- Ba4BiInO8(100) surface in Cmmm: r²SCAN specific surface energy 0.9 J m⁻²
- Sr2MnTeO6(110) surface in P21/c: r²SCAN specific surface energy 0.9 J m⁻²
- Ta2Co6B(311) surface in Fm-3m: r²SCAN specific surface energy 3.0 J m⁻²
- AgCuIn2Se4(102) surface in I-4: r²SCAN+rVV10 specific surface energy 0.5 J m⁻²
- Ba2La2O5(100) surface in Pbam: r²SCAN specific surface energy 0.6 J m⁻²
- Hg2CdTe2S(100) surface in Imm2: r²SCAN+rVV10 specific surface energy 0.3 J m⁻²
- Fe12As5(10-17) surface in R32: r²SCAN+rVV10 specific surface energy 1.5 J m⁻²
- Ca6Sn2NF(111) surface in Fm-3m: r²SCAN (remark: may be polar) specific surface energy 0.8 J m⁻²
- Ti3Si in P42/n, (001) surface: PBEsol specific surface energy 2.2 J m⁻²
- Pd3CdH in Pm-3m, (110) surface: r²SCAN specific surface energy 1.4 J m⁻²
- Li2HgBi in I4/mmm, (213) surface: r²SCAN+rVV10 specific surface energy 0.6 J m⁻²
- CaBeO2(210) surface in P212121: r²SCAN specific surface energy 0.9 J m⁻²
- ZrNbO4(001) surface in C2/m: r²SCAN specific surface energy 0.8 J m⁻²
- strontium zinc tungstate(011) surface in P21/c: r²SCAN specific surface energy 1.1 J m⁻²
- Mn6FeRh(421) surface in P4/mmm: r²SCAN specific surface energy 2.1 J m⁻²
- Ni3Sn7(100) surface in Im-3m, NSP calculation: r²SCAN specific surface energy 0.3 J m⁻²
- La3Sc5O12(110) surface in Ia-3d: r²SCAN specific surface energy 1.7 J m⁻²
- BaSnSb2(201) surface in Pnma: r²SCAN+rVV10 (remark: perhaps lowered by a distortion) specific surface energy 0.5 J m⁻²
- AgZn2InTe4(001) surface in I-42m: r²SCAN+rVV10 specific surface energy 0.5 J m⁻²
- Bi3SbSe6(11-20) surface in R3m: r²SCAN+rVV10 specific surface energy 0.6 J m⁻²
- BaIrIn2 in Cmcm, (112) surface: r²SCAN+rVV10 specific surface energy 0.9 J m⁻²
- Ag2HgSnTeS3 in P1, (100) surface: r²SCAN specific surface energy 0.2 J m⁻²
- Lu6FeBi2 in P-62m, (0001) surface: r²SCAN+rVV10 specific surface energy 1.3 J m⁻²
- Sr2CaWO6(11-3) surface in P21/c: r²SCAN specific surface energy 1.2 J m⁻²